First-principles data

tetragonal B3P2As (I-4m2, tetragonal), uniaxial strain ∥ [100]: +1% | r²SCAN | lowest optical-branch frequency at the BZ center (negative for an imaginary mode) 220.4 cm-1
rhombohedral CaHfO2 (R3m, rhombohedral) | MACE-MPA-0 (machine-learned potential) | lowest optical-branch frequency at the BZ center (negative for an imaginary mode) 95.27 cm-1
germanium monoselenide, nanosheet | MACE-MPA-0 (machine-learned potential) (remark: doubtful: it relaxed to a cell whose proportions differ from the given one's by over 8%) | lowest optical-branch frequency at the BZ center (negative for an imaginary mode) 68.30 cm-1
monoclinic Cd4SSe2Te (Cm, monoclinic) | Stillinger-Weber (force field) | lowest optical-branch frequency at the BZ center (negative for an imaginary mode) 67.22 cm-1
orthorhombic Sr2ZrTiO6 (Amm2, orthorhombic) | SevenNet-0+D3(BJ) (machine-learned potential) | lowest optical-branch frequency at the BZ center (negative for an imaginary mode) 62.73 cm-1
orthorhombic CSi3 (Pmn21, orthorhombic) | SevenNet-0 (machine-learned potential) (remark: doubtful: it relaxed to a cell whose proportions differ from the given one's by over 8%) | lowest optical-branch frequency at the BZ center (negative for an imaginary mode) 137.7 cm-1
vanadium disulfide, nanosheet, isotropic in-plane strain of +1% | GGA-PBE | lowest optical-branch frequency at the BZ center (negative for an imaginary mode) 192.9 cm-1
rhombohedral MgZnSe2 (R3m, rhombohedral), (0001) biaxial strain, ε = +1.5% | PET-MAD-S 1.6 (machine-learned potential) | lowest optical-branch frequency at the BZ center (negative for an imaginary mode) 57.26 cm-1
1T-palladium ditelluride | CHGNet 0.3.0 (machine-learned potential) | lowest optical-branch frequency at the BZ center (negative for an imaginary mode) 69.81 cm-1
ZrNiSn (P-62m) | SevenNet-0 (machine-learned potential) | lowest optical-branch frequency at the BZ center (negative for an imaginary mode) 62.78 cm-1
wurtzite indium(III) nitride (P63mc, hexagonal), uniaxial strain ∥ [0001]: +3% | PET-OMat-S (machine-learned potential) | lowest optical-branch frequency at the BZ center (negative for an imaginary mode) 83.59 cm-1
tetragonal GeSb2S4 (I-4m2, tetragonal) | PET-OMAD-S (machine-learned potential) | lowest optical-branch frequency at the BZ center (negative for an imaginary mode) -146.1 cm-1
rhombohedral Ba2NI (R-3m, rhombohedral) | GGA-PBE | lowest optical-branch frequency at the BZ center (negative for an imaginary mode) 45.82 cm-1
cubic gallium(III) nitride, uniaxial strain ∥ [111]: +1.5% | MACE-MPA-0 (machine-learned potential) | lowest optical-branch frequency at the BZ center (negative for an imaginary mode) 482.5 cm-1
trigonal InGaAlSb3 (P3m1, trigonal) | PET-OMat-S (machine-learned potential) | lowest optical-branch frequency at the BZ center (negative for an imaginary mode) 33.06 cm-1
cubic KPbCl3 | optB88-vdW | lowest optical-branch frequency at the BZ center (negative for an imaginary mode) -63.07 cm-1
tetragonal ZnHgI4 (P-4m2, tetragonal), uniaxial strain ∥ [100]: -2.4% | PBE+D3(BJ) | lowest optical-branch frequency at the BZ center (negative for an imaginary mode) 13.01 cm-1 | mean clamped-ion dielectric constant 5.381
trigonal Ge2Ga2S5 (P-3m1, trigonal) | DFT-LDA | lowest optical-branch frequency at the BZ center (negative for an imaginary mode) -45.44 cm-1
monoclinic Hg5S4Se (Cm, monoclinic) | MACE-MPA-0 (machine-learned potential) | lowest optical-branch frequency at the BZ center (negative for an imaginary mode) 22.52 cm-1
monoclinic La2Sc2N3F3 (Pm, monoclinic) | SevenNet-l3i5+D3(BJ) (machine-learned potential) | lowest optical-branch frequency at the BZ center (negative for an imaginary mode) 56.71 cm-1
cubic PtIn2 (Fm-3m, cubic) | GGA-PBE | lowest optical-branch frequency at the BZ center (negative for an imaginary mode) 126.8 cm-1
cubic Laves phase ScAl2 | SevenNet-l3i5 (machine-learned potential) | lowest optical-branch frequency at the BZ center (negative for an imaginary mode) 151.2 cm-1
cubic Mg4ZrN4 (P-43m, cubic) | TPSS | lowest optical-branch frequency at the BZ center (negative for an imaginary mode) 208.7 cm-1
hexagonal BaZrTe3 (P63/mmc, hexagonal) | GGA-PBE | lowest optical-branch frequency at the BZ center (negative for an imaginary mode) -37.80 cm-1